DFT results

[PET-OMat-S (machine-learned potential)] hafnium disilicide in C2/c, #15, Ni replacing Si (Ni_Si) (next to 6 Hf and 2 Si), substituted fraction x = 1/20: ΔE_sub = -0.18 eV
[DFT-r2SCAN] W2Ga2Al7 in C2/m, #12, (010) surface, film 8.1 angstroms in thickness: average nearest-neighbor distance ⟨d_NN⟩ = 2.607 Å, slab thickness d between the centres of the outermost atoms = 7.942 Å, minimum distance between any two atoms = 2.568 Å